double perovskite La₂MgSnO₆
functional: r2SCAN+rVV10
B_0: 152 GPa

Ga1 Ge2 Ir2 Pd1 Te3 [P2₁/c]
functional: r2SCAN+rVV10
magnetic moment: 0.00 Bohr magnetons per atom

(101̄1) Al3 Be1 Zr2 surface [R3̄m]
functional: r²SCAN
surface energy γ: 1.80 J/m²

O9 Pt1 Sr3 Zr2 [P2₁/c]
functional: r²SCAN
B_0: 170 GPa

Ba4CaLaFe6O16 [Pmmm]
functional: r2SCAN+U
E_f: -2.44 eV/atom

Ag2 Ge1 S4 Sr1 [I222]
functional: r²SCAN
calculated E_gap: 0.84 eV
experimental value: Ag2 Ge1 S4 Sr1 (tetragonal): band gap 1.73 eV

Co12 Li2 Ni7 [P3̄m1]
functional: r²SCAN
E_f: 0.01 eV/atom

Co5 Ir1 Ta2 [P4/mmm]
functional: r²SCAN
E_f: -0.19 eV/atom

I1 Sb1 Zn2 [I4̄2d]
functional: r2SCAN+rVV10
atomic volume: 30.4 A^3/atom

(1 0 0) N4 Ra1 Si2 Sr1 surface [P2₁/c]
functional: r2SCAN+rVV10
ionization energy (IE) calculated with a semilocal XC functional: 1.02 eV
CBM depth below vacuum (semi-local functional): -2.07 eV

N4 Pa3 Y1 [P4/nmm]
functional: r²SCAN
E_f: -1.82 eV/atom

Au1 Cs1 Sn14 Te14 [I4/m]
functional: r2SCAN+rVV10
magnetic moment: 0.00 Bohr magnetons per atom

Mg2ZnO3 [I4/mmm]
functional: r²SCAN
energy gain upon hole self-trapping: 0.15 eV
depth of the hole polaron level: 1.42 eV

Co1 Li1 Mg1 O3 [C2/m]
functional: r2SCAN+rVV10
magnetic moment: 0.00 Bohr magnetons per atom

(1 1 0) O4 S1 Sr1 surface [I4₁/amd]
functional: r²SCAN
surface energy γ: 0.51 J/m²

P2 S5 Si4 [P4₂/mcm]
functional: HSE
calculated E_gap: 3.52 eV

Gd1 I7 Mo1 O24 Sn1 [P1]
functional: r2SCAN+rVV10
E_f: -0.90 eV/atom

(21̄1̄5) Cu2 Hf1 I6 surface [P3̄]
functional: r2SCAN+rVV10
remark: perhaps lowered by a distortion
surface energy γ: 0.14 J/m²

Ag1 Br3 Cs2 [Pnma]
functional: r2SCAN+rVV10
E_f: -1.52 eV/atom

HoNi2B2 [C2/c]
functional: r²SCAN
E_f: -0.62 eV/atom

Al1 C1 Hf2 [Cmcm]
functional: r²SCAN
shear modulus of elasticity: 113 GPa
tensile modulus: 273 GPa

Ga4 S4 Sb3 [P312]
functional: HSE
calculated direct band gap: 1.54 eV
calculated E_gap with SO coupling: 1.24 eV

As2 Ca1 Cd1 Mg1 [P3m1]
functional: r²SCAN
calculated direct band gap: 1.21 eV

Zr3Pb2C2 [R-3m]
functional: r²SCAN
density ρ: 8.89 g cm⁻³
cohesive energy E_c: 6.11 eV/atom
electronic density of states at the Fermi level N(E_F): 0.302 per eV per atom